{"compound": "In3Ga3AsSb5", "space_group": "No. 8", "system": "As(Ga)^0 (next to 1 As and 3 Sb), 36-atom cell", "method": "r2SCAN+SOC", "mean density of states in a window of roughly ±0.4 eV centred on EF [states/eV per atom]": 0.097}
{"compound": "intermetallic Li3LaAg2Au2", "space_group": "No. 12", "method": "optPBE-vdW", "calculated band gap [eV]": 0.00}
{"compound": "Sn3Ge2S2Se8", "space_group": "Cm", "method": "HSE06+D3", "mean interlayer spacing ⟨d⟩ [Å]": 6.294}
{"compound": "IrAl3", "space_group": "Pnma", "system": "In substituting for Al (site 1 of 2), 1 in 24", "method": "hybrid DFT (HSE06)", "remark": "doubtful: it includes the strain energy of another functional's geometry", "substitution energy [eV]": 0.85}
{"compound": "RhTeCl", "space_group": "No. 12", "system": "sheet, 1 layer", "method": "optB88-vdW", "electron affinity χ [eV]": 4.42}
{"compound": "nickel boride (NiB)", "space_group": "No. 141", "system": "(110) surface plane, 6.2 Å film", "method": "DFT (r2SCAN)", "surface energy [J/m^2]": 1.57}
{"compound": "AgRa2ReS5O", "space_group": "I4mm", "method": "OFR2", "heat of formation [eV atom⁻¹]": -1.11}
{"compound": "Ga2SeS", "space_group": "R3m", "system": "sheet, 1 layer", "method": "r2SCAN+D3(BJ)", "conduction-band effective mass [m0]": 0.46}
{"compound": "intermetallic Ti3Mo2Ni", "space_group": "No. 123", "system": "Cr(Mo), 1 in 8", "method": "hybrid DFT (HSE06)", "remark": "doubtful: it includes the strain energy of another functional's geometry", "substitution energy [eV]": -0.17}
{"compound": "La3FeAl3Si2", "space_group": "P31m", "system": "neutral Al vacancy, 27-atom cell, from the pure elements", "method": "hybrid DFT (HSE06)", "remark": "doubtful: it includes the strain energy of another functional's geometry", "energy of formation [eV]": -1.99}
{"compound": "Ag3VS3Se", "space_group": "R3m", "system": "neutral Ag vacancy, 32-atom cell", "method": "DFT-PBEsol", "mean outward displacement of first-shell atoms from the defect site [Å]": -0.190, "maximum change in position of a host atom [Å]": 0.236}
{"compound": "intermetallic Sr3Ir4Ga4", "space_group": "No. 121", "system": "Sn(Ga), 1 in 12", "method": "hybrid DFT (HSE06)", "substitution energy [eV]": 0.19}
{"compound": "scheelite-type LiBiF4", "system": "(101) surface plane, 14.3 Å film", "method": "r2SCAN+D4", "surface energy [J/m^2]": 0.66}
{"compound": "ordered ScAs0.25Sb0.75", "space_group": "No. 65", "system": "Ge(As), 1 in 4", "method": "DFT-PBEsol", "mean density of states in a window of roughly ±0.4 eV centred on EF [states/eV per atom]": 0.233}
{"compound": "intermetallic FeRu3Ga2", "space_group": "No. 38", "method": "DFT-PBEsol", "remark": "doubtful: it relaxed to a cell whose proportions differ from the given one's by over 8%", "total magnetic moment per atom [μB/atom]": 0.47}
{"compound": "yttrium nickel selenide (Y5NiSe4)", "space_group": "No. 87", "method": "r2SCAN+rVV10", "mean density of states in a window of roughly ±0.2 eV centred on EF [states/eV per atom]": 0.651}
{"compound": "cadmium tin bromide (Cd2SnBr6)", "space_group": "No. 12", "system": "V(Sn)^0, 36-atom cell, from the pure elements", "method": "DFT (LDA)", "remark": "doubtful: it includes the strain energy of another functional's geometry", "energy of formation [eV]": 2.66}
{"compound": "Ba3As2P", "space_group": "No. 189", "system": "V(Ba)^0 (site 1 of 2), 36-atom cell, from the pure elements", "method": "optB88-vdW", "remark": "doubtful: it includes the strain energy of another functional's geometry", "energy of formation [eV]": 4.31}
{"compound": "Zr2PbC MAX phase", "method": "BEEF-vdW", "mean density of states in a window of roughly ±0.4 eV centred on EF [states/eV per atom]": 0.437}
{"compound": "calcium chromium fluoride (CaCrF5)", "space_group": "No. 12", "system": "Mn(Cr) (site 1 of 2), 1 in 4", "method": "hybrid DFT (HSE06)", "calculated widest gap in the density of states around EF [eV]": 3.691, "calculated electronic gap between occupied and empty levels [eV]": 3.691, "total spin moment per cell [Bohr magnetons]": 1, "largest local spin magnetic moment μ_spin [Bohr magnetons]": 3.759}
{"compound": "Zr3Ni4Si4", "space_group": "Immm", "system": "Ti substituting for Zr (12-fold site), 1 in 9", "method": "MS-PBEl", "remark": "doubtful: it includes the strain energy of another functional's geometry", "substitution energy [eV]": 0.42}
{"compound": "barium osmium antimonide (BaOs4Sb12)", "space_group": "No. 204", "method": "r2SCAN+D3(BJ)-ATM", "mean density of states in a window of roughly ±0.4 eV centred on EF [states/eV per atom]": 0.722}
{"compound": "copper gallium aluminum telluride (CuGa4AlTe8)", "space_group": "No. 111", "system": "In(Ga), 1 in 8", "method": "DFT (r2SCAN)", "a [Å]": 5.992, "c lattice constant [Å]": 12.06, "average distance from the dopant site to its 4 nearest neighbors [Å]": 2.804, "atomic volume change ΔΩ/Ω0 [%]": 1.461}
{"compound": "CsSnF2Br", "space_group": "No. 8", "system": "(010) surface plane, 10.7 Å film", "method": "DFT (LDA)", "remark": "doubtful: it includes the strain energy of another functional's geometry", "surface energy [J/m^2]": 0.16}
{"compound": "sodium cobalt tin oxide (Na2CoSnO4)", "space_group": "No. 10", "system": "Pb(Sn), 1 in 4", "method": "hybrid DFT (HSE06)", "remark": "doubtful: it includes the strain energy of another functional's geometry", "substitution energy [eV]": 2.84}
{"compound": "indium sulfide (In3S4)", "space_group": "No. 141", "system": "Fe(In) (4-fold site), 1 in 12", "method": "r2SCAN+rVV10", "substitution energy [eV]": -0.38}
{"compound": "Ge7S2Te5", "space_group": "No. 8", "system": "As(Te) (site 3 of 5), 1 in 15", "method": "DFT-PBEsol", "remark": "doubtful: it relaxed to a cell whose proportions differ from the given one's by over 8%", "calculated widest gap in the density of states around EF [eV]": 0.424, "calculated electronic gap between occupied and empty levels [eV]": 0.000}
{"compound": "orthorhombic BeSiN2", "space_group": "No. 33", "system": "Mn(Si), 1 in 8", "method": "hybrid DFT (HSE06)", "a [Å]": 5.020, "b-axis lattice constant [Å]": 5.736, "c lattice constant [Å]": 4.654, "average distance from the dopant site to its 4 nearest neighbors [Å]": 1.843, "atomic volume change ΔΩ/Ω0 [%]": 1.141}
{"compound": "Sr2CuGe2O7", "space_group": "No. 113", "method": "SOGGA", "largest local spin magnetic moment μ_spin [Bohr magnetons]": 0.618}
{"compound": "tin molybdenum oxide (SnMoO4)", "space_group": "No. 109", "system": "(110) surface plane, 4.7 Å film", "method": "hybrid DFT (HSE06)", "remark": "not the ground state; doubtful: it includes the strain energy of another functional's geometry", "surface energy [J/m^2]": 0.54}
{"compound": "Sr3Hf3HO8", "space_group": "No. 79", "system": "far pair", "method": "BEEF-vdW", "remark": "doubtful: it includes the strain energy of another functional's geometry", "pair interaction energy (negative = attractive) [eV]": -0.203}
{"compound": "ordered Mg0.25Cd0.5Hg0.25Se0.25Te0.75", "space_group": "No. 1", "method": "hybrid DFT (HSE06)", "remark": "doubtful: it includes the strain energy of another functional's geometry", "MgCd3SeTe3–MgHg3SeTe3 mixing energy (Cm endmembers as reference) [meV per atom]": -1.733}